Calculated properties

ωB97M-V//ωB97X-D3(BJ) predicts that the appearance of F⁺ from gaseous SiFBrI2 under electron impact (co-products: SiBrI2 + 2 e⁻) (remark: not checked against measurements) has a thermochemical threshold energy at 0 K of 23.69 eV.
PBE0-D3(BJ)//ωB97X-D3(BJ) predicts that the electron-attachment-induced cleavage of vapor-phase MnCl(CO)4 into neutral Mn(CO)4 and the atomic chlorine anion (remark: not checked against measurements; a ground state's spin is unsure) has a thermochemical threshold energy at 0 K of 0.18 eV.
PBE0-D3(BJ)//ωB97X-D3(BJ) gives the reaction Ir(CO)4(g) + e⁻ → Ir(CO)3(g) + CO⁺(g) + 2e⁻ (remark: not checked against measurements) a thermochemical threshold energy at 0 K of 15.55 eV.
ωB97M-V//ωB97X-D3(BJ) gives the gas-phase dissociative ionization e⁻ + Ge(O)H → GeO + H⁺ + 2 e⁻ (remark: not checked against measurements) a thermochemical threshold energy at 0 K of 14.06 eV.
ωB97M-V//ωB97X-D3(BJ) gives the gas-phase dissociative ionization e⁻ + Nb(NtBu)Br → Nb(NtBu) + Br⁺ + 2 e⁻ (remark: not checked against measurements) a thermochemical threshold energy at 0 K of 15.80 eV.
ωB97M-V//ωB97X-D3(BJ) predicts that the gas-phase dissociative electron attachment e⁻ + POBr3 → POBr2⁻ + Br (remark: not checked against measurements) has a thermochemical threshold energy at 0 K of -1.07 eV.
ωB97M-V//ωB97X-D3(BJ) gives the gas-phase dissociative ionization e⁻ + HMe-amd → CH3NHC(CH3)NCH2⁺ + H + 2 e⁻ (parent molecule: N,N'-dimethylacetamidine) a thermochemical threshold energy at 0 K of 9.27 eV.
r2SCAN-D4//ωB97X-D3(BJ) gives the gas-phase dissociative electron attachment e⁻ + SnMe3Et → SnMe2Et + CH3⁻ (remark: not checked against measurements) a thermochemical threshold energy at 0 K of 2.81 eV.
r2SCAN-D4//ωB97X-D3(BJ) predicts that the gas-phase dissociative ionization e⁻ + CoCl2(NHMe2) → CoCl(NHMe2)⁺ + Cl + 2 e⁻ (remark: not checked against measurements) has a thermochemical threshold energy at 0 K of 10.94 eV.
B2GP-PLYP-D3(BJ)//ωB97X-D3(BJ) gives the gas-phase dissociative ionization e⁻ + RhMeCl → RhMe + Cl⁺ + 2 e⁻ (remark: not checked against measurements; a ground state's spin is unsure) a thermochemical threshold energy at 0 K of 16.18 eV.
ωB97M-V//ωB97X-D3(BJ) gives the gas-phase ion-pair formation e⁻ + Mo(SiMe3)F5 → Mo(SiMe3)F4⁺ (rearranged) + F⁻ + e⁻ (remark: not checked against measurements; the neutral has a lower form) a thermochemical threshold energy at 0 K of 6.98 eV.
PBE0-D3(BJ)//ωB97X-D3(BJ) gives the gas-phase dissociative electron attachment e⁻ + Ta(NtBu)(NH2)2 → Ta(NtBu)(NH2)⁻ + NH2 (remark: not checked against measurements) a thermochemical threshold energy at 0 K of 3.81 eV.
B2GP-PLYP-D3(BJ)//ωB97X-D3(BJ) predicts that the gas-phase dissociative electron attachment e⁻ + ZrCl2(OMe)2 → ZrCl2(OMe)⁻ + OCH3 (remark: not checked against measurements) has a thermochemical threshold energy at 0 K of 4.12 eV.
r2SCAN-D4//ωB97X-D3(BJ) gives the process e⁻ + P(SH)2 → P(SH)⁻ + SH (DEA, gas phase) (remark: not checked against measurements) a thermochemical threshold energy at 0 K of 1.46 eV.
PBE0-D3(BJ)//ωB97X-D3(BJ) predicts that the gas-phase dissociative ionization e⁻ + Ru(allyl)Cl(CO)3 → RuCl(CO)3 + allyl⁺ + 2 e⁻ (remark: not checked against measurements) has a thermochemical threshold energy at 0 K of 10.67 eV.
ωB97M-V//ωB97X-D3(BJ) gives the gas-phase dissociative ionization e⁻ + GaHCl → GaCl⁺ + H + 2 e⁻ (remark: not checked against measurements) a thermochemical threshold energy at 0 K of 10.84 eV.
PBE0-D3(BJ)//ωB97X-D3(BJ) gives the gas-phase dissociative ionization e⁻ + Ta(NtBu)(NEtMe) → Ta(NEtMe)⁺ (rearranged) + NtBu + 2 e⁻ (remark: not checked against measurements; a ground state's spin is unsure) a thermochemical threshold energy at 0 K of 12.05 eV.
PBE0-D3(BJ)//ωB97X-D3(BJ) predicts that dissociative electron capture by gaseous C2H6 to give CH3⁻ and CH3 (parent molecule: ethane) (remark: not checked against measurements) has a thermochemical threshold energy at 0 K of 3.82 eV.
CCSD(T)//ωB97X-D3(BJ) gives the gas-phase ion-pair formation e⁻ + IrCl2Br → IrCl2⁺ + Br⁻ + e⁻ (remark: not checked against measurements) a thermochemical threshold energy at 0 K of 8.68 eV.
PBE0-D3(BJ)//ωB97X-D3(BJ) gives the reaction CH3CF=CH2(g) + e⁻ → CH3CFCH⁺(g) + H(g) + 2e⁻ (parent molecule: 2-fluoropropene) a thermochemical threshold energy at 0 K of 13.77 eV.
B2GP-PLYP-D3(BJ)//ωB97X-D3(BJ) gives the gas-phase dissociative electron attachment e⁻ + Ge(OMe)4 → Ge(OMe)3⁻ + OCH3 (remark: not checked against measurements) a thermochemical threshold energy at 0 K of 1.44 eV.
B2GP-PLYP-D3(BJ)//ωB97X-D3(BJ) gives dissociative electron ionisation of an isolated HfCl3(NH2) molecule into HfCl2(NH2)⁺, atomic chlorine and 2 outgoing electrons (remark: not checked against measurements) a thermochemical threshold energy at 0 K of 12.38 eV.
ωB97M-V//ωB97X-D3(BJ) gives the dissociative attachment of a free electron to NiCl2 (gas phase, products NiCl⁻ and Cl) (remark: not checked against measurements; a ground state's spin is unsure) a thermochemical threshold energy at 0 K of 2.40 eV.
B2GP-PLYP-D3(BJ)//ωB97X-D3(BJ) gives the dissociative (e,2e) reaction of gas-phase Ni(OAc)2 leading to neutral Ni(OAc) and structurally rearranged OAc⁺ (remark: not checked against measurements; a ground state's spin is unsure) a thermochemical threshold energy at 0 K of 11.37 eV.